Calculated properties

When Fe2NiPd3Pt2 in Amm2 (uniaxial strain ∥ [010]: -1.5%) is calculated with r²SCAN, the volume is 13.9 Å³ per atom.
When Al2O6PbSn in Amm2 is calculated with WC (remark: doubtful: it includes the strain energy of another functional's geometry), the formation energy is -2.09 eV per atom.
We ran HSE06 on CaFe2BiO6 in R3 (spins alternating (0001) planes) and found that its theoretical band gap is 0.00 eV.
When Mo5Ni4 in I4/mmm (uniaxial strain ∥ [110]: -2%) is calculated with r²SCAN, the mean transverse strain is 0.843 %.
We ran r²SCAN+SOC on Ta7Ru in I4/mmm and found that its formation energy is -0.15 eV per atom.
We ran SOGGA on Bi2Cs2Lu2S in I4/mmm (remark: doubtful: it includes the strain energy of another functional's geometry) and found that its formation energy is -0.98 eV per atom.
We ran PET-MAD-S 1.6+D3(BJ) (machine-learned potential) on C5H5FAtN in P2_1/m (remark: without LO-TO splitting) and found that its highest zone-center phonon is 3215 cm⁻¹.
We ran PBEsol+DMFT on AuFe4Ta in F-43m and found that its largest lasting moment of a d shell in the paramagnet is 1.142 μB, its largest instantaneous moment of a d shell is 2.051 μB and its mass enhancement of the quasiparticles is 2.699.
We ran PBEsol on NiAs-type BaO in P6_3/mmc (biaxially strained by -3% in the (10-10) plane) and found that its theoretical smallest direct gap is 2.244 eV. As measured, unstrained BaO (NaCl type, Fm-3m) has a smallest direct gap of 3.98 eV (single crystal, 2 K, direct gap at X point).
We ran PBEsol on SrCaCu4O4 in I-4m2 and found that its volume is 13.6 Å³ per atom.
When a 2D form of GaIn3Te4 (-0.75% uniaxial strain along the shortest lattice vector) is calculated with PBEsol (remark: doubtful), the electron affinity is 4.00 eV.
When Cr2Nb6Sn in Imm2 is calculated with r²SCAN, the reflectance at 589 nm is 60.63 %, the refractive index at 589 nm is 3.561, the extinction coefficient at 589 nm is 3.921, the refractive index at 193 nm is 1.156 and the extinction coefficient at 193 nm is 2.843.
When CoPd in Pmma (biaxially strained by -3% in the (001) plane) is calculated with PBEsol, the orbital moment of the most magnetic element is 0.079 μB, the energy relative to the unstrained cell is 27.71 meV/atom and the mean in-plane stress, positive in tension is -12.19 GPa.
When LiBa2AuAs2 in P-6m2 is calculated with PBEsol+D3(BJ) (remark: doubtful: it includes the strain energy of another functional's geometry), the formation energy is -0.97 eV per atom.
We ran PBEsol on LiNaS2Zn in P3m1 (biaxially strained by +1.5% in the (0001) plane) and found that its hole mass (harmonic mean over directions) is 0.683 m_e, its energy relative to the unstrained cell is 2.778 meV/atom and its mean in-plane stress, positive in tension is 1.613 GPa.
We ran PBEsol on N6TaW4Zr in P-6m2 and found that its volume is 10.5 Å³ per atom.
We ran HSE06 on CsKLiSb in P2_1/m (in the unit cell of CsRbLiSb) and found that its theoretical smallest direct gap is 1.689 eV and its hole mass (harmonic mean over directions) is 2.009 m_e.
When Cd3HgS2Te2 in R3m is calculated with AM05 (remark: doubtful: it includes the strain energy of another functional's geometry), the formation energy is -0.37 eV per atom.
We ran CHGNet 0.3.0 (machine-learned potential) on Al5Co4Cu in R-3m (biaxially strained by +3% in the (0001) plane) and found that its energy relative to the unstrained cell is 16.59 meV/atom and its mean in-plane stress, positive in tension is 7.460 GPa.
When palmierite-type Ba3Nb2O8 is calculated with r²SCAN, the electron effective mass is 0.45 electron masses.
When AuMn5Pt4 in P4/mmm (FM) is calculated with BLYP (remark: doubtful: it includes the strain energy of another functional's geometry), the formation energy is -0.30 eV per atom.
We ran HSE06+D3(BJ) on S2Se5TeZr4 in P3m1 (biaxially strained by -0.5% in the (0001) plane) and found that its theoretical band gap is 0.00 eV.
When Li4Nb4O7S in Cm is calculated with PBEsol, the hole mass (harmonic mean over directions) is 0.688 m_e.
We ran PBEsol on PdSr3 in P6_322 and found that its formation energy is -0.33 eV per atom.
When BaLi2O4Si in I-42m (biaxially strained by -1% in the (100) plane) is calculated with HSE06 (remark: doubtful), the hole mass (harmonic mean over directions) is 1.157 m_e.
When PdS6Ta2 in C2/m (biaxially strained by -1.5% in the (001) plane) is calculated with rev-vdW-DF2, the density of states within about 0.2 eV of the Fermi level is 0.152 states/eV per atom.
When Xe in P6_3/mmc (biaxially strained by -2.4% in the (0001) plane) is calculated with LDA, the volume is 47.5 Å³ per atom.
When Co2W in Fd-3m is calculated with PBEsol+SOC, the theoretical band gap is 0.00 eV.
When F6HgRb2 in Fm-3m (uniaxial strain ∥ [001]: +1.6%) is calculated with LDA, the theoretical band gap is 0.00 eV.
When YB6 in Pm-3m (+1% uniaxial strain along [111]) is calculated with PBEsol, the theoretical band gap is 0.00 eV.
When Al3Co4Si in R3 (shear strain of +1.8% between the [1-100] and [0001] directions) is calculated with HSE06, the density of states within about 0.2 eV of the Fermi level is 0.407 states/eV per atom, the energy relative to the unstrained cell is 1.206 meV/atom and the shear stress is 1.977 GPa.
When Nb3Ru4Pt in I4/mmm is calculated with LDA, the density of states within about 0.2 eV of the Fermi level is 0.705 states/eV per atom.